Task: estimate the DFT-LDA result for C26H34N4 (P-1, triclinic).
Answer: calculated smallest direct gap 1.580 eV

Task: estimate the PBEsol+D3(BJ) result for Mg3Hg5S8 (R3m, rhombohedral) (under 3 GPa).
Answer: calculated smallest direct gap 0.546 eV